Simulation summary

| compound | system | theory | remark | nuclear quadrupole interaction constant C_Q(¹¹⁵In) [MHz] |
|---|---|---|---|---|
| amorphous form of InGaZnO₄ | In atom (bonded to 6 O; 3.76 Å from the defect) at an O vacancy holding one H (charge -1; as H on metal; the missing O was bonded to 1 In, 1 Ga and 1 Zn; nearest metals In at 1.8 Å, Zn at 1.9 Å, Ga at 2.1 Å, In at 2.7 Å and In at 3.5 Å) | HSE06 on r²SCAN geometries | such values missed their lab check, which had only other elements; a learned potential made the glass; it may ionize in a larger cell; metals trap two of the electrons, and in HSE06 such forms are almost never as stable as charge +1 | 109 |